First-principles data

compound & space group & system & theory & remark & result & expt. \\
\hline
Cd2Zn5S4Se3 & R3m & - & PBEsol & - & conduction-band effective mass 0.11 m₀ & - \\
Ti3Ni2Cu & P-3m1 & - & PBEsol & - & mean density of states in a window of roughly ±0.2 eV centred on E_F 1.296 states/eV per atom & - \\
Ba2TaSnO6 & P4/mmm & - & optB86b-vdW & - & mean density of states in a window of roughly ±0.2 eV centred on E_F 0.103 states/eV per atom & - \\
ordered Hg0.75Zn0.25Se & Amm2 & +1.5% biaxial strain in the (100) plane & r²SCAN & - & V/N 28.2 Å³ per atom & - \\
Ta3NbW2Cu2 & Pmm2 & - & MS-B86bl & doubtful: it includes the strain energy of another functional's geometry & E_form 0.04 eV/atom & - \\
ordered SnSe0.5Te0.5 & - & sheet, +1% biaxial strain in its plane & HSE12s & - & calculated smallest valence-to-conduction band gap at the same k-point 1.296 eV; directional harmonic mean hole mass ⟨1/m_h*⟩⁻¹ 0.228 m₀ & - \\
Ni3Cu & Pmmn & - & PBEsol & - & V/N 10.6 Å³ per atom & - \\
YGe3 & Cmcm & at 6 GPa & SevenNet-l3i5 (machine-learned potential) & - & V/N 19.6 Å³ per atom & - \\
MoO3-II & P21/m & +1.5% shear strain between [100] and [010] & EV93 & - & median photon energy of the optical transitions 5.412 eV & - \\
Ta2Co3NiSi6 & R3m & - & MACE-MPA-0 (machine-learned potential) & - & C44 63.03 GPa; Poisson's ratio (Voigt–Reuss–Hill average) 0.351; longitudinal sound velocity v_l (polycrystalline) 5.893 km s⁻¹; transverse sound velocity v_t of the polycrystalline aggregate 2.822 km s⁻¹; Θ_D (elastic) 391.1 K & - \\
NaLaRuH6 & F-43m & - & PBEsol & - & directional harmonic mean hole mass ⟨1/m_h*⟩⁻¹ 2.798 m₀; Voigt–Reuss–Hill shear modulus 36.05 GPa; modulus of elasticity (Hill average) 90.80 GPa; C11 114.3 GPa; C12 37.13 GPa & - \\
hexagonal close-packed ruthenium & - & +1.6% biaxial strain in the (0001) plane, other dimensions held & CHGNet 0.3.0 (machine-learned potential) & - & total energy per atom referenced to zero strain 13.97 meV atom⁻¹; mean in-plane stress (negative in compression) 9.530 GPa & - \\
C5H3Cl2HgI2P & C2/c & - & r2SCAN+D3(BJ) & - & average distance from the P site to its 2 nearest neighbors 1.718 angstrom & - \\
Mg2Zn4Se5S & P1 & - & HSE06 & - & conduction-band effective mass 0.16 m₀ & - \\
Rh3Co2 & Cmmm & - & BEEF-vdW & - & V/N 13.3 Å³ per atom & - \\
Cd3InTa2Pd18 & I4mm & - & PBEsol & - & mean density of states in a window of roughly ±0.4 eV centred on E_F 0.661 states/eV per atom & - \\
ScPd2Ni & P4/mmm & spins alternating (100) planes & BEEF-vdW & doubtful: it includes the strain energy of another functional's geometry & total energy minus that of the run with ferromagnetic starting moments 1.55 meV per Ni atom & - \\
tungsten diarsenide & Cmc2_1 & - & r²SCAN & - & V/N 17.1 Å³ per atom & - \\
isoferroplatinum (FePt3) & - & -1.6% biaxial strain in the (001) plane & PBEsol+SOC & not the ground state & magnetization M 1.04 μB/atom & unstrained FePt3 (disordered, Fm-3m): saturation moment per atom 1 μB (disordered by plastic deformation, 24.9 at.% Fe) \\
Ta2NbPO10 & Cm & - & PBEsol & doubtful & directional harmonic mean hole mass ⟨1/m_h*⟩⁻¹ 1.704 m₀ & - \\
CaCrMnP2 & I-4m2 & - & r²SCAN & doubtful: it relaxed to a cell whose proportions differ from the given one's by over 8% & magnetization M 0.89 μB/atom & - \\
SrPb2Te2Se & Immm & - & RS-DDH & - & calculated bandgap energy 1.50 eV & - \\
C5H4O3 & P2_1/c & at 4 GPa & rVV10 & - & directional harmonic mean hole mass ⟨1/m_h*⟩⁻¹ 4.049 m₀ & - \\
RbKMg2BiSb & Amm2 & - & r²SCAN & - & conduction-band effective mass 0.13 m₀ & - \\
BeCd3Se2Te2 & Pmm2 & on the lattice of BeHg3Se2Te2 & SG4 & - & photon energy at which the absorption coefficient reaches 10 μm⁻¹ 2.137 eV; R at 589 nm 29.11 %; real part of the complex refractive index at 589 nm 3.278; extinction coefficient k at 589 nm 0.442; real part of the complex refractive index at 193 nm 1.599; extinction coefficient k at 193 nm 2.141 & - \\
W2Nb2C3 & C2/m & - & r²SCAN & - & V/N 11.9 Å³ per atom & - \\
CaNbNO2 & I4/mcm & - & PET-OMat-S (machine-learned potential) & without LO-TO splitting & highest optical phonon frequency at Γ 879 1/cm & - \\
Zn2Pb2As3P & C2 & - & PET-OMat-S (machine-learned potential) & - & E_form -0.03 eV/atom & - \\
Ni2AuIn & Pm-3m & - & r²SCAN & - & mean density of states in a window of roughly ±0.4 eV centred on E_F 0.586 states/eV per atom; energy relative to the ordered Fm-3m structure 38.33 meV atom⁻¹ & - \\
ScZr2NbC4 & Imma & - & HSE06 & doubtful: it includes the strain energy of another functional's geometry & E_form -0.84 eV/atom & - \\
Pd3AgCu2Au2 & R3m & on the lattice of Ni3AgCu2Au2 & WC & - & calculated bandgap energy 0.00 eV & - \\
Mo3Au5 & Cmmm & - & PET-OMat-S (machine-learned potential) & without LO-TO splitting & highest optical phonon frequency at Γ 189 1/cm & - \\